Simulation summary

Compound; Space group; Case; Theory; Remark; Result
Mg2IrSi2; P4/mbm; neutral Ir vacancy, 40-atom cell, from the pure elements; r²SCAN; -; E_form 4.26 eV
4Hb-TaSe2; P63/mmc; Na substituting for Ta (site 2 of 2), 25% Na; rVV10; -; D(E) averaged from about 0.4 eV below to about 0.4 eV above E_F 0.618 states/eV per atom
Ru4NiPt3Al8; I4/mmm; -; r²SCAN; -; "density ρ 9.843 g/cc; average distance from each atom to its closest neighbor 2.558 Å; lattice parameter a 8.322 Å; c-axis lattice parameter 6.158 Å; average nearest-neighbor distance around Pt (CN = 8) 2.603 Å; average nearest-neighbor distance around Ni (CN = 8) 2.545 Å"
BiAsSe3; R3m; two-dimensional structure, 1 layer; r²SCAN; doubtful: it includes the strain energy of another functional's geometry; ΔH_f -0.20 eV atom⁻¹
Ge2SbSe3; P-1; -; LDA; -; D(E) averaged from about 0.4 eV below to about 0.4 eV above E_F 0.219 states/eV per atom
InGa4AlP4Sb2; Cm; -; HSE06; -; calculated E_gap 0.59 eV
Rb2LiCrI6; P-3m1; (10-10) surface, 6.8 Å film; r2SCAN+SOC; -; largest single-site spin moment (m_max) 3.210 Bohr magnetons
ScTiCu4Al2; I41/amd; (110) surface, 4.3 Å film; PBEsol; -; work function φ 4.08 eV
K2CdCl4; C2/m; -; HSE06; -; ΔH_f -1.73 eV atom⁻¹
K8BC7; P1; middle pair; HSE06; -; minimum distance between the two boron atoms 4.689 Å
Lu4Te3SO3; C2; -; r²SCAN; -; "average nearest-neighbor distance around S (CN = 4) 2.580 Å; average nearest-neighbor distance around O (CN = 4) 2.316 Å"
Cu3SbTe4; I-42m; (100) surface, 12.1 Å film; PBEsol; -; work function φ 4.87 eV
UPS; P4/nmm; (100) surface, 3.7 Å film; PET-OMat-S (machine-learned potential); -; surface energy per unit area 0.91 J/m²
ScAsO3; R3m; -; WC; -; "calculated widest band gap in the vicinity of the Fermi level 4.077 eV; calculated gap between the highest occupied and lowest unoccupied levels 4.077 eV"
Ca5CoO6; C2/m; N substituting for O (site 2 of 2), 1 in 18; r²SCAN; -; "lattice parameter a 5.773 Å; b 10.02 Å; c-axis lattice parameter 5.758 Å; average distance from the dopant site to its 6 nearest neighbors 2.356 Å; relative change in volume per atom 0.686 %"
BaPd5; P6/mmm; Pd-site Zn (8-fold site), 1 in 30; HSE06; doubtful: it includes the strain energy of another functional's geometry; substitution energy -1.32 eV
TiWCoPt; Pmmm; Ir substituting for Pt, 1 in 8; HSE06; -; D(E) averaged from about 0.4 eV below to about 0.4 eV above E_F 0.653 states/eV per atom
ordered In0.5Ga0.5Se; Pmm2; two-dimensional structure, 1 layer; r²SCAN; doubtful: it includes the strain energy of another functional's geometry; ΔH_f -0.65 eV atom⁻¹
TaIr2Ga; I4/mmm; (100) surface, 8.0 Å film; PBEsol; doubtful; D(E) averaged from about 0.2 eV below to about 0.2 eV above E_F 0.647 states/eV per atom
GeSc2Te4; I-4; -; optB88-vdW; doubtful: it includes the strain energy of another functional's geometry; ΔH_f -0.66 eV atom⁻¹
V2AgO6; P-1; (100) surface, 3.5 Å film; PBEsol; -; calculated E_gap 0.00 eV
Ba2BiSb3O8; Cm; -; r2SCAN+D3(BJ); -; ΔH_f -2.02 eV atom⁻¹
Pd5Ni7; Cmmm; -; HSE06; -; "D(E) averaged from about 0.4 eV below to about 0.4 eV above E_F 0.338 states/eV per atom; spin polarisation in the vicinity of the Fermi level -28.68 %; largest single-site spin moment (m_max) 1.292 Bohr magnetons"
B2 CoGa; Pm-3m; Co-site Pd, 1 in 16; r2SCAN+rVV10; doubtful: the cells may be in different spin or electronic states, so their differences needn't come from the stated change; substitution energy -0.81 eV